{"formula": "monoclinic BaP2O6", "sg": "C2/c, #15", "xc": "r²SCAN0", "computed smallest direct gap [eV]": 8.364}
{"formula": "triclinic C6H8B2Se4", "sg": "P-1, #2", "xc": "MN15-L", "computed smallest direct gap [eV]": 2.702}
{"formula": "downeyite (SeO2)", "xc": "GW (G0W0 from r²SCAN)", "computed smallest direct gap [eV]": 5.681, "median energy of the optical transitions [eV]": 9.002}
{"formula": "trigonal KMgBiBr6", "sg": "P312, #149", "case": "at 3 GPa", "xc": "SCAN0", "computed smallest direct gap [eV]": 5.114}
{"formula": "Rb3SiH7", "sg": "P4/mbm", "xc": "r2SCAN", "computed smallest direct gap [eV]": 3.554}
{"formula": "trigonal W2SSeTe2", "sg": "P3m1, #156", "xc": "evGW@r²SCAN", "computed smallest direct gap [eV]": 1.668}
{"formula": "cubic NaCaP", "sg": "F-43m, #216", "xc": "HSE06", "computed smallest direct gap [eV]": 2.784, "median energy of the optical transitions [eV]": 5.127}
{"formula": "Mg2ZrSnO6", "sg": "R3", "xc": "RS-DDH", "computed smallest direct gap [eV]": 6.519}